Calculated properties

formula, functional, result
"Si: silicon with 1 C, 1 N and 2 H added, and 1 Si removed, in charge state −1, structure 672ebb", PBEsol, energy referenced to the starting point -1.59 eV
SiH3(NH2) at 100 °C, PBE-D3, TS energy on the oxide surface 0.37 eV; surface reaction energy on oxide -0.59 eV; common logarithm of the covered fraction of the less reactive surface -6.80